Computed values

Compound	Symmetry	Case	Functional	Result
TlTe (thallium monotelluride)	I4/mcm	-	PBEsol	lowest zone-center optical phonon frequency (negative if imaginary) 21.42 cm^-1
CuHfMn2	P4/mmm	-	PET-OMat-S (machine-learned potential)	lowest zone-center optical phonon frequency (negative if imaginary) 127.1 cm^-1
AuF6Ru	R-3m	-	SevenNet-0 (machine-learned potential)	lowest zone-center optical phonon frequency (negative if imaginary) -62.43 cm^-1
Cr5W2	I4/mmm	-	PET-OMat-S (machine-learned potential)	lowest zone-center optical phonon frequency (negative if imaginary) 94.55 cm^-1
Y5Zn3	P6_3/mcm	-	SevenNet-0 (machine-learned potential)	lowest zone-center optical phonon frequency (negative if imaginary) -37.31 cm^-1
CPSc3	Cmcm	-	HSE06	lowest zone-center optical phonon frequency (negative if imaginary) 137.2 cm^-1
Cu3F3O3Te	R3	-	PBEsol	lowest zone-center optical phonon frequency (negative if imaginary) 52.73 cm^-1
ordered Hf0.5Ti0.5Si2C3	Cm	-	MACE-MPA-0 (machine-learned potential)	lowest zone-center optical phonon frequency (negative if imaginary) 104.4 cm^-1
As2Ga3P2Sb	R3m	-	PET-OMAD-S (machine-learned potential)	lowest zone-center optical phonon frequency (negative if imaginary) 18.11 cm^-1
Ge3Si	P21/m	+1% biaxial strain in the (001) plane	LDA	lowest zone-center optical phonon frequency (negative if imaginary) 59.33 cm^-1
AlFeSi2	Cmcm	-	PET-OMat-S (machine-learned potential)	lowest zone-center optical phonon frequency (negative if imaginary) 165.2 cm^-1
W3MoSi2	Fmm2	-	PET-MAD-S 1.6 (machine-learned potential)	lowest zone-center optical phonon frequency (negative if imaginary) 115.2 cm^-1
C4Te6	P2_1/c	at 2 GPa	rVV10	lowest zone-center optical phonon frequency (negative if imaginary) 31.16 cm^-1
Bi2O6U	P-3m1	+0.5% biaxial strain in the (0001) plane	PBEsol	lowest zone-center optical phonon frequency (negative if imaginary) 65.35 cm^-1; average ε∞ 7.822; polarization-averaged long-wavelength refractive index 2.797; double refraction (ne − no) -0.034
nickeline (nickel arsenide)	P6_3/mmc	-	CHGNet 0.3.0 (machine-learned potential)	lowest zone-center optical phonon frequency (negative if imaginary) 48.03 cm^-1
LiMgPbPd	F-43m	-	HSE06	lowest zone-center optical phonon frequency (negative if imaginary) 105.9 cm^-1
ReNi4	I4/m	-	PBEsol	lowest zone-center optical phonon frequency (negative if imaginary) 181.7 cm^-1
VFe2Al	Fm-3m	+1% biaxial strain in the (001) plane	LDA	lowest zone-center optical phonon frequency (negative if imaginary) 231.2 cm^-1
IrTi5	Cmmm	-	PBEsol	lowest zone-center optical phonon frequency (negative if imaginary) -48.70 cm^-1
Ag4CoY5	P4/mmm	-	PET-OMat-S (machine-learned potential)	lowest zone-center optical phonon frequency (negative if imaginary) 34.83 cm^-1
MoRb4S4	P-43m	-	PBEsol	lowest zone-center optical phonon frequency (negative if imaginary) 33.48 cm^-1
PS2ScSe2	P1	-	r2SCAN	lowest zone-center optical phonon frequency (negative if imaginary) 62.96 cm^-1
VRuCoPd	Pmmm	-	PET-OMat-S (machine-learned potential)	lowest zone-center optical phonon frequency (negative if imaginary) 56.71 cm^-1
ordered KBr0.5I0.5	P4/mmm	-	vdW-DF3-opt2	lowest zone-center optical phonon frequency (negative if imaginary) 33.00 cm^-1
rock-salt scandium nitride	-	+1% biaxial strain in the (001) plane, other dimensions held	r2SCAN	lowest zone-center optical phonon frequency (negative if imaginary) 275.0 cm^-1
Al2Co5Ni	I4/mmm	-	PET-OMat-S (machine-learned potential)	lowest zone-center optical phonon frequency (negative if imaginary) 47.58 cm^-1
AlBa3Sn2Zn	Imm2	-	PET-MAD-S 1.6 (machine-learned potential)	lowest zone-center optical phonon frequency (negative if imaginary) 46.22 cm^-1
AlCoNiTa	F-43m	-	EAM (force field)	lowest zone-center optical phonon frequency (negative if imaginary) 181.2 cm^-1
Ba2IrAuCd4	Amm2	-	SevenNet-l3i5 (machine-learned potential)	lowest zone-center optical phonon frequency (negative if imaginary) 35.25 cm^-1
Fe2Pt2PdNi2	C2/m	-	PET-OMat-S (machine-learned potential)	lowest zone-center optical phonon frequency (negative if imaginary) 108.0 cm^-1
hcp copper	P6_3/mmc	-	r2SCAN	lowest zone-center optical phonon frequency (negative if imaginary) 114.7 cm^-1
AuCu2InSn4	P-3m1	-	PBEsol	lowest zone-center optical phonon frequency (negative if imaginary) 48.47 cm^-1